Task: estimate the PBE0@PBE result for vacancy-ordered double perovskite Cs₂ZrI₆ (-0.8% biaxial strain in the (001) plane).
Answer: calculated band gap 3.60 eV

Task: estimate the LDA result for a freestanding sheet of As (+3% uniaxial strain in its plane, at right angles to a shortest lattice vector, other dimensions held).
Answer: electron affinity χ 4.13 eV